DFT results

r²SCAN run on LaY2Al5O12 in I41/acd finished: ΔH_f = -3.53 eV atom⁻¹
r²SCAN run on YNi3B2 in P6/mmm, no. 191 finished: ΔH_f = -0.46 eV atom⁻¹
r2SCAN+rVV10 run on CuHgBe2GaTe5 in P21, no. 4 finished: ΔH_f = -0.32 eV atom⁻¹
r²SCAN run on KNa2CuAgAuAs2 in P-1 finished: ΔH_f = -0.47 eV atom⁻¹
r²SCAN run on Zr3Os3SiP2 in P-62m, no. 189 finished: ΔH_f = -1.04 eV atom⁻¹
r²SCAN run on Ta2CN in P63/mmc, no. 194 finished: ΔH_f = -0.95 eV atom⁻¹
r2SCAN+D4 run on CdP2O6N2H6 in P-3 finished: ΔH_f = -1.37 eV atom⁻¹
r2SCANh run on Cs2Pd3Se4 in Fmmm, no. 69 finished: ΔH_f = -0.93 eV atom⁻¹
r2SCAN+rVV10 run on Y5SnTe4 in I4/m finished: ΔH_f = -1.48 eV atom⁻¹
HSE06 run on CdInAlGeP4 in I-4, no. 82 finished: ΔH_f = -0.34 eV atom⁻¹
r²SCAN run on LiBi3O8 in P21/c finished: ΔH_f = -1.03 eV atom⁻¹
r²SCAN run on GaSi2P3 in P4/m, no. 83 finished: ΔH_f = -0.17 eV atom⁻¹
r²SCAN run on Bi3AsO6 in P21/m finished: ΔH_f = -1.29 eV atom⁻¹
r²SCAN run on DyRuSiB in P212121, no. 19 finished: ΔH_f = -0.67 eV atom⁻¹
r²SCAN run on tricalcium silicate in R3m, no. 160 finished: ΔH_f = -3.17 eV atom⁻¹ [expt.: formation enthalpy -2929 kJ/mol (hatrurite, 298 K)]
r2SCAN+rVV10 run on orthorhombic germanium selenide, NSP calculation finished: ΔH_f = -0.21 eV atom⁻¹ [expt.: GeSe (Pnma): formation enthalpy -50.3 kJ/mol (298.15 K, fluorine combustion calorimetry)]
r²SCAN run on Bi4O9 in R-3m, no. 166 finished: ΔH_f = -0.88 eV atom⁻¹
r²SCAN run on Li2Al2W3TeO16 in P1, no. 1 finished: ΔH_f = -2.35 eV atom⁻¹
r²SCAN run on Sc2Hf3CO2 in P63/mmc, no. 194 finished: ΔH_f = -1.74 eV atom⁻¹
r2SCAN+rVV10 run on CuP3O8 in P-1, no. 2 finished: ΔH_f = -1.95 eV atom⁻¹
r2SCAN+rVV10 run on Ba2CaMoO6 in I4/m, no. 87 finished: ΔH_f = -3.02 eV atom⁻¹
r2SCAN+U run on Ni11Mn3O16 in C2/m, no. 12 finished: ΔH_f = -1.42 eV atom⁻¹
r²SCAN run on Zr2TaWC4 in P63/mmc, no. 194 finished: ΔH_f = -0.72 eV atom⁻¹
HSEsol run on Cs7LiPt4Br8Cl16 in Cmm2, no. 35 finished: ΔH_f = -1.31 eV atom⁻¹